When AlTa<sub>2</sub>C MAX phase (structure optimized with r2SCAN) is calculated with r2SCAN meta-GGA, the G/A (ballistic) across (0001) is 0.240 ×10¹⁵ S/m², the G/A (ballistic) across (10-10) is 0.639 ×10¹⁵ S/m², the G/A (ballistic) across (11-20) is 0.656 ×10¹⁵ S/m² and the G/A (ballistic) across (10-11) is 0.631 ×10¹⁵ S/m².
When MgNiGe [Pnma] is calculated with RPBE (remark: not checked against measurements), the G/A (ballistic) across (001) is 0.479 ×10¹⁵ S/m², the G/A (ballistic) across (100) is 0.402 ×10¹⁵ S/m², the G/A (ballistic) across (010) is 0.632 ×10¹⁵ S/m², the G/A (ballistic) across (110) is 0.579 ×10¹⁵ S/m², the G/A (ballistic) across (101) is 0.464 ×10¹⁵ S/m² and the G/A (ballistic) across (011) is 0.614 ×10¹⁵ S/m².
We ran DFT (PBEsol) on rock salt TaC [Fm-3m, no. 225] (structure optimized with r2SCAN) and found that its G/A (ballistic) across (001) is 0.942 ×10¹⁵ S/m², its G/A (ballistic) across (110) is 1.07 ×10¹⁵ S/m² and its G/A (ballistic) across (111) is 1.14 ×10¹⁵ S/m².
We ran DFT (PBEsol) on Rh<sub>2</sub>Y<sub>3</sub>Si<sub>3</sub> [Cmcm, no. 63] (r2SCAN-optimized geometry with lattice parameters a < b < c) and found that its G/A (ballistic) across (111) is 0.322 ×10¹⁵ S/m².